First-principles data

[DFT-HSE06] Pd4Ni2Ge2Si in Amm2, (010) surface, film thickness 10.9 Å: work function φ = 4.6 eV
[optB88-vdW] Ta2Se in P4/nmm: density of states N(E) averaged over approximately EF ± 0.4 eV = 0.614 states/eV per atom
[DFT-HSE06] Ba3Ta2O7 in I4/mmm, Vac(O)⁰ center (site 3 of 3), simulation box of 24 atoms: density of states N(E) averaged over approximately EF ± 0.4 eV = 0.285 states/eV per atom
[HISS] YAg2Al in Fm-3m, (110) surface, film thickness 7.1 Å: density of states N(E) averaged over approximately EF ± 0.2 eV = 0.421 states/eV per atom
[r2SCAN+rVV10] ordered Sn0.5Ge0.5O in P4/nmm, Sn(i)⁰ center, simulation box of 32 atoms: largest atomic shift in the host crystal = 0.933 Å
[PBEsol+D3(BJ)] La2HFCl4 in C2/m (remark: doubtful: it includes the strain energy of another functional's geometry): formation energy referenced to the P63/mmc phases of LaHCl2 and LaFCl2 = 3.893 meV per atom
[MACE-MPA-0 (machine-learned potential)] CoAlCl6, Rh substituting for Co in a sheet, 1 in 4: ΔE_sub = -0.4 eV
[DFT-HSE06] MgCu2O4 in Imma: maximum spin magnetic moment on a single atom = 0.793 Bohr magnetons
[DFT-PBEsol] IrRhNi2Al4 in P4/mmm: density of states N(E) averaged over approximately EF ± 0.2 eV = 0.405 states/eV per atom, VRH shear modulus G = 88.85 GPa, modulus of elasticity (Hill average) = 232.0 GPa, elastic stiffness c11 = 290.0 GPa, elastic stiffness c12 = 140.9 GPa, elastic stiffness c13 = 172.1 GPa
[PET-OMAD-S (machine-learned potential)] Sn2GeTeSe3 in Cm: formation energy = -0.3 eV per atom
[DFT-PBEsol] ordered Cd0.75Zn0.25S0.25Te0.5Se0.25 in Pm: bulk modulus B0 = 48 GPa
[DFT-HSE06] YZr4N4 in I4/m, C substituting for N, 1 in 16: density of states N(E) averaged over approximately EF ± 0.4 eV = 0.267 states/eV per atom
[DFT-PBEsol] tetragonal LaVO4, In(V) center, 1-in-6 replacement (remark: doubtful: the moment doesn't fit the electron count, so bands are partly filled on this k-mesh): net magnetic moment of the simulation cell (spin only) = 0.660 Bohr magnetons, maximum spin magnetic moment on a single atom = 0.053 Bohr magnetons
[r2SCAN+D4] KAuO2 in Cmcm, (100) surface, film thickness 8.7 Å: E_surf = 0.3 J/m^2
[DFT-r2SCAN] Na2PdSe2 in Cmc21, (100) surface, film thickness 3.7 Å: IP = 4.2 eV
[DFT-PBEsol] SrZn2 in P6/mmm: density of states N(E) averaged over approximately EF ± 0.4 eV = 0.697 states/eV per atom
[HSEsol] Hf2SnSe6, Se(Sn)⁰ center in a sheet, simulation box of 36 atoms: calculated largest spacing between adjacent energy levels near the Fermi level = 1.236 eV, calculated occupied-unoccupied gap = 1.236 eV
[DFT-HSE06] Ta2W3Mo4 in P-3m1 (remark: doubtful: it includes the strain energy of another functional's geometry): formation energy = -0.1 eV per atom
[MACE-MPA-0 (machine-learned potential)] Hf4Mn in I4/m, Vac(Hf)⁰ center, Hf-rich limit, 25-atom supercell: ΔEf = 2.4 eV
[r2SCAN+D3(BJ)-ATM] Rb2SeBr4 in I4/mmm, Te substituting for Br, 1 in 16: ΔE_sub = 1.8 eV
[DFT-r2SCAN] D022 TiAl3 in I4/mmm, V substituting for Al (site 2 of 2), 1 in 27: unit-cell edge length a = 3.837 Å, lattice parameter c = 8.496 Å, mean dopant-site bond length (CN = 12) = 2.774 Å, lattice volume change on a per-atom basis = -0.127 %
[DFT-r2SCAN] CeSb in Fm-3m, (001) surface, film thickness 15.7 Å: work function φ = 3.8 eV
[PBEsol+DMFT] RhPtCuAl in F-43m: max. long-lived d moment (PM state) = 0.046 Bohr magnetons, instantaneous d-shell moment (maximum over sites) = 1.121 Bohr magnetons
[DFT (LDA)] Y2GeCl2, Vac(Y)⁰ center in a sheet, simulation box of 45 atoms (remark: doubtful): work function φ = 4.7 eV